(100)-oriented LaScRhSi$_{2}$ surface (space group I$\bar{4}$m2), 8.3 Å film by vdW-DF (remark: doubtful: it includes the strain energy of another functional's geometry) => surface energy 1.58 J/m²
(100)-oriented RhCo surface (space group I4$_{1}$/amd), 3.6 Å film by HSE06 (remark: doubtful: it includes the strain energy of another functional's geometry) => surface energy 1.89 J/m²
(010)-oriented Y$_{2}$S$_{3}$ surface (space group Pnma), 5.7 Å film by r²SCAN => surface energy 0.90 J/m²
U2Co2In (space group P4/mbm), (100) surface, 3.7 Å film by r²SCAN => surface energy 1.78 J/m²
(001)-oriented NbRh$_{8}$ surface (space group I4/mmm), 5.7 Å film by r²SCAN => surface energy 2.74 J/m²
(10$\bar{1}$0)-oriented BaIrO$_{3}$ surface (space group P6$_{3}$mc), 9.9 Å film by r²SCAN => surface energy 0.55 J/m²
(110)-oriented Sr$_{3}$MgIn$_{2}$ surface (space group P4/mmm), 5.7 Å film by r2SCAN+SOC (remark: doubtful: it includes the strain energy of another functional's geometry) => surface energy 0.55 J/m²
Sr4PbS5 (space group I4/m), (110) surface, 13.3 Å film by r²SCAN => surface energy 0.71 J/m²
(100)-oriented Ti$_{2}$TaNbN$_{4}$ surface (space group I4/mmm), 4.3 Å film by HSEsol (remark: doubtful: it includes the strain energy of another functional's geometry) => surface energy 1.54 J/m²
(110)-oriented MoIr$_{3}$Al$_{2}$ surface (space group P4/mmm), 4.1 Å film by HSE06 (remark: doubtful: it includes the strain energy of another functional's geometry) => surface energy 2.81 J/m²
Mg4Sc3Ag (space group P4/mmm), (110) surface, 9.8 Å film by HSE06 (remark: doubtful: it includes the strain energy of another functional's geometry) => surface energy 1.07 J/m²
(11$\bar{2}$0)-oriented BaAu$_{2}$Sn surface (space group R$\bar{3}$m), 11.9 Å film by HSE06 (remark: doubtful: it includes the strain energy of another functional's geometry) => surface energy 0.56 J/m²
(001)-oriented ZrPtGa$_{2}$ surface (space group Pnma), 14.8 Å film by r²SCAN => surface energy 1.91 J/m²
PbHfO3 (space group R-3), (11-20) surface, 11.3 Å film by r²SCAN => surface energy 0.82 J/m²
(11$\bar{2}$0)-oriented Ga$_{4}$NP$_{2}$Sb surface (space group P3m1), 9.5 Å film by SOGGA (remark: doubtful: it includes the strain energy of another functional's geometry) => surface energy 0.13 J/m²
Cd3O2Cl2 (space group P21/c), (010) surface, 10.1 Å film by LDA (remark: doubtful: it includes the strain energy of another functional's geometry) => surface energy 0.69 J/m²